Task: estimate the PBEsol result for SrPbBiTaO6 (space group Cm).
Answer: energy relative to the Amm2 ordering with 100% unlike pairs -38.03 meV per atom